r2SCAN predicts that a V_O–La complex (2 La in place of 2 Hf adjacent to the vacancy) near the HfO2/In2O3 interface (both amorphous) (depth in a-HfO2 = 0.0 Å, relative to interface 1) (remark: one site in one model; the defect moves or rebonds away from this site; the same calculation in HSE06 missed its lab check) has a trap energy E_T − E_V for the +2/0 transition, with respect to the a-In2O3 valence band of 0.38 eV.